Calculated properties

At the PBEsol level, a sulfur atom occupying a nitrogen lattice site (SN) (next to 4 Al) in Ga4Al3N3P4 (space group Cm, monoclinic) (1 in 9) shows a substitution energy of -0.23 eV. At the PBEsol level, a cadmium atom occupying a copper lattice site (CdCu) in 2H-YCuO2 (1 in 8) shows a substitution energy of 1.31 eV. According to HSE06, a tungsten atom occupying a hafnium lattice site (WHf) in HfTa5C6 (space group P-3m1, trigonal) (1 in 4) (remark: doubtful) has a substitution energy of 2.78 eV. According to r2SCAN+D3(BJ)-ATM, an oxygen atom occupying a nitrogen lattice site (ON) (site 2 of 2) in Nb2CN (space group P-6m2, hexagonal) (1 in 12) has a substitution energy of -1.68 eV.